First-principles data

In the lab, KO2 (I4/mmm) shows a formation enthalpy of -283 kJ/mol (298 K). At the DFT-r2SCAN level, KO2 (Immm, #71) shows an E_f of -0.95 eV atom⁻¹.

At the DFT-r2SCAN level, Ca2Rh3PdSn4 (P-4m2, #115) shows a mean atomic volume of 21.6 Å³ per atom.

According to DFT-r2SCAN, CePt2Al2 (P4/nmm, #129) has a density of states at the Fermi energy of 0.78 per eV per atom.

At the DFT-r2SCAN level, Mg5Cu6Zn (Immm) shows a PDOS(EF) of copper 3d orbitals per eV per atom of Cu of 0.052 and a PDOS(EF) of zinc 3d orbitals per eV per atom of Zn of 0.007.

According to DFT-r2SCAN, Ca2CuUS5 (Cmc2_1, #36) has a m*_DOS (electrons) of 6.7 mₑ, a CB effective density of states at room temperature of 4.4e+20 cm⁻³, an energy separation to the next conduction band of the same spin of 0.00 eV, a hole effective mass of 1.7 mₑ, a valence-band density-of-states effective mass of 2.3 mₑ and a Nv at room temperature of 8.6e+19 cm⁻³.

According to DFT-r2SCAN, ZrPdAgIn (F-43m, #216) has an elastic constant C11 of 146 GPa, an elastic constant C12 of 128 GPa and an elastic constant C44 of 69.1 GPa.

According to r2SCAN+rVV10, SrMg2Br6 (P-31m, #162) has a splitting of the top two valence bands of 0.00 eV.

At the DFT-r2SCAN level, AgInGa (F-43m, #216) shows a number of 4s electrons per gallium atom in filled states of 1.4, a DOS-weighted average of E − EF over occupied Ga 4s states of -5.80 eV, a number of 4p electrons per gallium atom in filled states of 2.1 and a DOS-weighted average of E − EF over occupied Ga 4p states of -3.13 eV.